We ran transition-state theory on r2SCAN+rVV10 on the reaction Hf(MeCp)2Me(OMe) → Hf(MeCp)2(OMe)* + Me* (Hf(MeCp)2Me(OMe) = methoxo(methyl)bis(methylcyclopentadienyl)hafnium) at a full inhibitor layer of acetylacetone (enol) (bound by Hacac → C5H7O2* + ½ H2; 2.7 per nm²), less one molecule per cell, on pristine W(110) (1.48 nm² cell, gas at 10 Pa) (remark: not checked against measurements; no saddle was found; the product can fall back, so it assumes a further step that takes 1 s; the products lie above the transition state; with estimated vibrations) and found that its log10 of the site-normalized net reaction rate in s⁻¹ at 150 °C, with competing channels neglected is -14.2, its log10 of the site-normalized net reaction rate in s⁻¹ at 250 °C, with competing channels neglected is -11.6 and its log10 of the site-normalized net reaction rate in s⁻¹ at 350 °C, with competing channels neglected is -11.8.

We ran transition-state theory on r2SCAN+rVV10 on the reaction O-H* + HfCp(NMe2)3 → O-Hf(C5H5)(NMe2)2* + HNMe2 (HfCp(NMe2)3 = (cyclopentadienyl)tris(dimethylamido)hafnium) at a full inhibitor layer of 1,3-dimethylimidazol-2-ylidene (bound by IMe + H* → C5H9N2*; 0.7 per nm²) on amorphous SiO2 surface with an OH density of 4.1 nm⁻² (1.45 nm² cell, gas at 10 Pa) (remark: not checked against measurements; an unconfirmed saddle; one patch of a glass that a learned potential made; the separated products may be too high; the slab has a lower form; with estimated vibrations) and found that its log10 of the site-normalized net reaction rate in s⁻¹ at 150 °C, with competing channels neglected is 4.1, its log10 of the site-normalized net reaction rate in s⁻¹ at 250 °C, with competing channels neglected is 4.1 and its log10 of the site-normalized net reaction rate in s⁻¹ at 350 °C, with competing channels neglected is 4.0.

When the reaction HfCl4 → HfCl3* + Cl* at a full inhibitor layer of trimethylamine (bound by NMe3 → C3H8N* + ½ H2; 3.2 per nm²) on pristine Ru(0001) (1.57 nm² cell, gas at 10 Pa) is calculated with transition-state theory on optB88-vdW//r2SCAN+rVV10 (remark: not checked against measurements; from a constrained structure, not a true saddle; the inhibitors move aside, over an unknown barrier; the top may be a constrained point on the way into the layer; with estimated vibrations), the log10 of the site-normalized net reaction rate in s⁻¹ at 150 °C, with competing channels neglected is 3.2, the log10 of the site-normalized net reaction rate in s⁻¹ at 250 °C, with competing channels neglected is 2.2 and the log10 of the site-normalized net reaction rate in s⁻¹ at 350 °C, with competing channels neglected is 0.1.

When the reaction O-H* + Hf(MeCp)2Me(OMe) → O-Hf(MeCp)2(OMe)* + CH4 (Hf(MeCp)2Me(OMe) = methoxo(methyl)bis(methylcyclopentadienyl)hafnium) at a full inhibitor layer of butylphosphonic acid (bound by BuPO3H2 + OH* → PC4H10O3* + H2O; 3.3 per nm²), less one molecule per cell, on amorphous HfO2 with 6.7 OH per nm² (1.19 nm² cell, gas at 10 Pa) is calculated with transition-state theory on HSE06-D3(BJ)//r2SCAN+rVV10 (remark: not checked against measurements; a product has no bond to the surface, and might desorb; a surface atom is drawn up, over an unknown barrier; an unconfirmed saddle; one patch of a glass that a learned potential made; the separated products may be too high; with estimated vibrations), the log10 of the site-normalized net reaction rate in s⁻¹ at 150 °C, with competing channels neglected is 0.0, the log10 of the site-normalized net reaction rate in s⁻¹ at 250 °C, with competing channels neglected is -0.1 and the log10 of the site-normalized net reaction rate in s⁻¹ at 350 °C, with competing channels neglected is -0.6.

We ran transition-state theory on r2SCAN+rVV10 on the reaction O-[C3H9Si]* + WCl5 → O-WCl4* + [C3H9Si]Cl at a full inhibitor layer of (dimethylamino)trimethylsilane (bound by SiMe3(NMe2) + H* → SiC3H9* + C2H7N; 2.7 per nm²), less one molecule per cell, on amorphous Al2O3 with 7.2 OH per nm² (1.11 nm² cell, gas at 10 Pa) (remark: not checked against measurements; one patch of a glass that a learned potential made; the slab has a lower form; with estimated vibrations) and found that its log10 of the site-normalized net reaction rate in s⁻¹ at 250 °C, with competing channels neglected is -3.3, its log10 of the site-normalized net reaction rate in s⁻¹ at 400 °C, with competing channels neglected is -2.7 and its log10 of the site-normalized net reaction rate in s⁻¹ at 550 °C, with competing channels neglected is -2.4.

We ran transition-state theory on optB88-vdW//r2SCAN+rVV10 on the reaction RuCpEt(CO)2 → Ru(C5H5)Et(CO)* + CO (RuCpEt(CO)2 = dicarbonyl(cyclopentadienyl)(ethyl)ruthenium) on hydroxylated m-ZrO2(-111) with 4.5 bridging OH/nm² (1.33 nm² cell, gas at 10 Pa) (remark: r2SCAN+rVV10 missed its lab check on sticking probabilities; with estimated vibrations) and found that its log10 of the site-normalized net reaction rate in s⁻¹ at 150 °C, with competing channels neglected is -12.3, its log10 of the site-normalized net reaction rate in s⁻¹ at 250 °C, with competing channels neglected is -10.2, its log10 of the site-normalized net reaction rate in s⁻¹ at 350 °C, with competing channels neglected is -8.7 and its log10 of the site-normalized net reaction rate in s⁻¹ at 450 °C, with competing channels neglected is -7.7.

We ran transition-state theory on ωB97M-V//r2SCAN+rVV10 on the reaction N-H* + Hf(NMe2)4 → N-Hf(NMe2)3* + HNMe2 (Hf(NMe2)4 = tetrakis(dimethylamido)hafnium) at a full inhibitor layer of (dimethylamino)trimethylsilane (bound by SiMe3(NMe2) + H* → SiC3H9* + C2H7N; 2.0 per nm²), less one molecule per cell, on β-Si3N4(0001) with 6.0 OH and 6.0 NH per nm² (1.50 nm² cell, gas at 10 Pa) (remark: not checked against measurements; an unconfirmed saddle; other bonds change too; the slab has a lower form; with estimated vibrations) and found that its log10 of the site-normalized net reaction rate in s⁻¹ at 150 °C, with competing channels neglected is -4.4, its log10 of the site-normalized net reaction rate in s⁻¹ at 250 °C, with competing channels neglected is -3.7 and its log10 of the site-normalized net reaction rate in s⁻¹ at 350 °C, with competing channels neglected is -3.5.

We ran transition-state theory on r2SCAN+rVV10 on the reaction Ru(EtCp)(NC4H4) → Ru(EtCp)* + NC4H4* (Ru(EtCp)(NC4H4) = (ethylcyclopentadienyl)(pyrrolyl)ruthenium) on pristine Cu(111) (0.88 nm² cell, gas at 10 Pa) (remark: this method missed its lab check on sticking probabilities; a lower, reacted state exists; crowded by its periodic images; the product can fall back, so it assumes a further step that takes 1 s) and found that its log10 of the site-normalized net reaction rate in s⁻¹ at 150 °C, with competing channels neglected is -3.4, its log10 of the site-normalized net reaction rate in s⁻¹ at 250 °C, with competing channels neglected is -2.6, its log10 of the site-normalized net reaction rate in s⁻¹ at 350 °C, with competing channels neglected is -3.6 and its log10 of the site-normalized net reaction rate in s⁻¹ at 450 °C, with competing channels neglected is -4.8.

We ran transition-state theory on optB88-vdW//r2SCAN+rVV10 on the reaction [C6H18NSi2]* + Ru(EtCp)2 → EtCp* + [C6H18NSi2]Ru(EtCp) (Ru(EtCp)2 = bis(ethylcyclopentadienyl)ruthenium) at a full inhibitor layer of hexamethyldisilazane (bound by SiMe3(NHSiMe3) → Si2C6H18N* + ½ H2; 1.7 per nm²) on bare TiN(100) (1.78 nm² cell, gas at 10 Pa) (remark: not checked against measurements; from a constrained structure, not a true saddle; its electronic state is in doubt; the final products' energy is unknown; with estimated vibrations) and found that its log10 of the site-normalized net reaction rate in s⁻¹ at 150 °C, with competing channels neglected is -61.3, its log10 of the site-normalized net reaction rate in s⁻¹ at 250 °C, with competing channels neglected is -49.7 and its log10 of the site-normalized net reaction rate in s⁻¹ at 350 °C, with competing channels neglected is -41.8.